First-principles data

compound  case  method  remark  result
amorphous multicomponent oxide with In, Ga and Zn cations in a mole ratio of 4:2:3  Zn atom (bonded to 4 O; 3.49 Å from the defect) at interstitial H (charge +1; as a hydroxyl; nearest metals Ga at 2.4 Å, In at 2.7 Å, Ga at 2.8 Å, In at 2.8 Å and In at 2.8 Å)  HSE06 on r²SCAN geometries  such values missed their lab check; a learned potential made the glass  zinc-67 quadrupolar coupling C_Q 24.8 MHz
amorphous InGaZnO4 quenched at 3 K/ps  Zn atom (bonded to 4 O; 2.50 Å from the defect) at interstitial H (charge -1; as a hydroxyl; nearest metals Zn at 2.5 Å, Ga at 2.7 Å, Ga at 2.8 Å, Zn at 2.8 Å and In at 2.9 Å)  r2SCAN  such values missed their lab check; a learned potential made the glass; metals trap two of the electrons, and in HSE06 such forms are almost never as stable as charge +1  zinc-67 quadrupolar coupling C_Q 27.9 MHz; EFG asymmetry parameter η 0.81
amorphous In-Zn oxide (In:Zn = 1:3)  Zn atom (bonded to 4 O at 1.93 to 2.04 Å) (the lower in coupling of 2 such), defect-free, quenched sample 4  HSE06 on r²SCAN geometries  such values missed their lab check; a learned potential made the glass  zinc-67 quadrupolar coupling C_Q 19.7 MHz
amorphous multicomponent oxide with In, Ga and Zn cations in a mole ratio of 1:1:4  Zn atom (bonded to 4 O; 3.26 Å from the defect) at an O vacancy (charge +2; the missing O was bonded to 1 In, 1 Ga and 1 Zn; nearest metals Ga at 1.9 Å, In at 2.1 Å, Zn at 2.3 Å, Zn at 3.2 Å and Zn at 3.3 Å)  r2SCAN  such values missed their lab check; a learned potential made the glass; includes a lasting rearrangement of the glass; the sign means little, as η is near 1  zinc-67 quadrupolar coupling C_Q 10.9 MHz; EFG asymmetry parameter η 0.97
amorphous multicomponent oxide with In, Ga and Zn cations in a mole ratio of 2:1:1  Zn atom (bonded to 4 O; 4.00 Å from the defect) at an O vacancy holding one H (charge -1; as H on metal; the missing O was bonded to 2 In and 2 Zn; nearest metals Zn at 1.5 Å, Zn at 2.1 Å, In at 2.5 Å, In at 2.5 Å and In at 2.9 Å)  HSE06 on r²SCAN geometries  such values missed their lab check; a learned potential made the glass; it may ionize in a larger cell; metals trap two of the electrons, and in HSE06 such forms are almost never as stable as charge +1; includes a lasting rearrangement of the glass  zinc-67 quadrupolar coupling C_Q -18.0 MHz
amorphous Ga-Zn oxide (Ga:Zn = 5:1)  Zn atom (bonded to 4 O; 3.23 Å from the defect) at an O vacancy holding one H (charge +1; as H on metal; the missing O was bonded to 3 Ga; nearest metals Ga at 1.8 Å, Ga at 2.0 Å, Ga at 2.0 Å, Zn at 3.2 Å and Ga at 3.4 Å)  r2SCAN  such values missed their lab check; a learned potential made the glass; includes a lasting rearrangement of the glass  zinc-67 quadrupolar coupling C_Q 18.3 MHz; EFG asymmetry parameter η 0.85
amorphous multicomponent oxide with In, Ga and Zn cations in a mole ratio of 1:1:2  Zn atom (bonded to 4 O; 3.80 Å from the defect) at an O vacancy (charge +2; the missing O was bonded to 1 In and 3 Zn; nearest metals In at 2.1 Å, Zn at 2.3 Å, Zn at 2.5 Å, Zn at 2.8 Å and Ga at 3.4 Å)  HSE06 on r²SCAN geometries  such values missed their lab check; a learned potential made the glass  zinc-67 quadrupolar coupling C_Q 21.1 MHz
amorphous In-Ga-Zn oxide (In:Ga:Zn = 1:3:6)  Zn atom (bonded to 4 O; 2.68 Å from the defect) at interstitial H (charge -1; as a hydroxyl; nearest metals Zn at 2.4 Å, Zn at 2.7 Å, In at 2.7 Å, In at 2.7 Å and In at 2.8 Å)  LAK on r²SCAN geometries  such values missed their lab check; a learned potential made the glass; metals trap two of the electrons, and in HSE06 such forms are almost never as stable as charge +1; includes a lasting rearrangement of the glass  zinc-67 quadrupolar coupling C_Q 14.1 MHz